DFT results

C vacancy near the SiO2 interface on both polar faces of 4H-SiC (model 3), 3.2 Å into the 4H-SiC from interface 2, the C face, (000-1), of 4H-SiC against SiO2, at a site bonded to 4 Si / HSE06 hybrid DFT (remark: one site in one model; includes a wider rearrangement of the stack; involves a charge that breaks a bond of the interface's own; this method missed its lab check) / Fermi level above the 4H-SiC VBM at which charge states +2 and 0 have equal formation energy 1.22 eV / +2/0 transition level below the CBM of 4H-SiC 1.92 eV / ε(+2/0) − E_VBM, a-SiO2 3.90 eV / energy from the +2/0 transition level up to the amorphous SiO2 CBM 3.57 eV